DFT results

HfZnGa$_5$P$_7$ (hafnium zinc gallium phosphide) in C222, No. 21; DFT (r2SCAN); net moment 0.0 μB/atom
Pt$_2$Cu$_3$Be$_{12}$Ge (platinum copper beryllium germanide) in Imm2, No. 44; DFT (r2SCAN); volume 9 Å³/atom
GeSiTe$_3$ in P$\bar{3}$1m, No. 162, (10$\bar{1}$3) slab; r2SCAN+rVV10; surface energy 0.3 J/m2
Ta$_8$Al$_8$Nd$_3$Sr$_{13}$O$_{48}$ in P1, No. 1; DFT (r2SCAN); energy of formation -3.3 eV/atom